Simulation summary

MS1 gives Pb₃ZnSSe₃ in Amm2, #38 a me* of 0.25 m0.